We ran RPBE//r2SCAN+rVV10 on the ligand transfer F* + Ga(NMe2)3 → NMe2* + GaF(NMe2)2, which hands NMe2 to a top Zr atom (originally bonded to 6 F) on β-ZrF4 (100) surface (1.54 nm² cell) (remark: not checked against measurements) and found that its energy of the most strongly bound state found (relative to the separated reactants) is 0.09 eV and its reaction energy (from the most strongly bound state found to the separated products) is 0.13 eV.